Simulation summary

molybdenum (110) surface, bare before adsorption, with 28.6 × 10¹⁴ H atoms/cm² adsorbed, 0.84 nm^2 surface supercell | r2SCAN+rVV10 (remark: a rebuilt layer, which a real surface needn't reach; from a provisional projection) | average back-bond ICOHP to Mo before surface modification (bonds that stay intact, surface Mo that receives 4 added H) -2.27 eV | ⟨ICOHP⟩ of intact Mo–Mo backbonds, after modification, surface Mo with 4 added H -1.84 eV